1. β-ZrF4(100) with one ZrF4 adunit, reaction Zr* + NH3(g) → Zr(NH3)* at the added Zr atom (originally bonded to 6 F), in-plane supercell area: 1.54 nm2: RPBE//r2SCAN+rVV10 (remark: not checked against measurements) reaction energy of the ligand's uptake -0.65 eV
2. GaF3(01-12) at its fivefold site, reaction Ga* + F* + Sn(acac)2(g) → Ga(acac)* + SnF(acac)(g) at a top Ga atom (originally bonded to 5 F), 2.01 nm² cell: r2SCAN+rVV10 (remark: not checked against measurements) reaction energy of the ligand's uptake -1.46 eV
3. HfF4(100) with an extra HfF4 formula unit, reaction Hf(hfac)3* + F* + Hhfac(g) → Hf(hfac)4* + HF(g) at the added Hf atom (originally bonded to 6 F), in-plane supercell area: 1.52 nm2: r2SCAN+rVV10 (remark: not checked against measurements; a state may be metastable; crowded by its periodic images) reaction energy of the ligand's uptake 0.20 eV
4. fluorinated monoclinic HfO2(-111) surface at a F coverage of 18.3 nm⁻², reaction HfCl2* + F* + SiCl4(g) → HfCl3* + SiFCl3(g) at a top Hf atom (originally bonded to already come out onto the surface, 6.3 Å from its site, and has 6 F), rebuilt surface geometry, in-plane cell area 1.31 nm²: ωB97M-V//r2SCAN+rVV10 (remark: not checked against measurements; the surface has many rebuilt forms, and lower ones may exist; the surface is metastable, as it has a lower form) reaction energy of the ligand's uptake -0.28 eV